Calculated properties

According to r2SCAN+D3(BJ), a neutral Sb-on-Se antisite (site 2 of 4) in Bi3Sb3Se4S2 (P3m1) (36-atom cell) has a mean outward shift of the defect site's first shell of neighbours of 0.009 Å and a largest shift of a host atom of 0.152 Å.
At the PBE level, MgZn2O3 (P1, #1) shows a lattice constant a of 3.298 Å, a lattice constant b of 5.249 Å and a lattice constant c of 8.699 Å.